DFT results

According to MS-PBEl, Ge2Pd6S in P-62m, no. 189 (remark: doubtful: it includes the strain energy of another functional's geometry) has a formation energy per atom of -0.40 eV per atom.

At the OFR2 level, Co2HfZnZr in Imm2, no. 44 shows a formation energy per atom of -0.36 eV per atom.

According to MACE-MPA-0 (machine-learned potential), AlO6Sb2Sc in R3m, no. 160 has a formation energy per atom of -2.36 eV per atom.

At the DFT-PBEsol level, IrPS in Pmn2_1, no. 31 shows a formation energy per atom of -0.79 eV per atom.

At the DFT-PBEsol level, Ge2Si2TaTi in C2, no. 5 shows a formation energy per atom of -0.50 eV per atom.

At the DFT-PBEsol level, FeGe2 in P4_2/mnm, no. 136 shows a formation energy per atom of -0.11 eV per atom.

At the DFT-PBEsol level, RbLiZnS2 in I-4m2 shows a formation energy per atom of -1.16 eV per atom.

According to DFT-PBEsol, Lu2S3 in P2_1/m, no. 11 has a formation energy per atom of -2.01 eV per atom.

According to r2SCAN+rVV10, BaCdCu2O4 in Cmmm, no. 65 has a formation energy per atom of -1.28 eV per atom.

At the DFT-HSE06 level, CoMn2Ni3Sc2 in Fmmm, no. 69 shows a formation energy per atom of -0.46 eV per atom.

At the r2SCAN+D3(BJ) level, AgHS in Aem2, no. 39 shows a formation energy per atom of -0.16 eV per atom.

At the rev-vdW-DF2 level, PbSe2Sr4Te3 in Cm, no. 8 (remark: doubtful: it includes the strain energy of another functional's geometry) shows a formation energy per atom of -1.62 eV per atom.

At the SevenNet-l3i5 (machine-learned potential) level, Rh2Ni3 in Immm shows a formation energy per atom of 0.06 eV per atom.

According to TPSS, GeTi5 in Cmmm, no. 65 (remark: doubtful: it includes the strain energy of another functional's geometry) has a formation energy per atom of -0.29 eV per atom.

According to DFT-r2SCAN, AgAu2Ga2La in P-3m1, no. 164 has a formation energy per atom of -0.57 eV per atom.

According to DFT-HSE06, Nb5Ti in C2/m, no. 12 has a formation energy per atom of 0.04 eV per atom.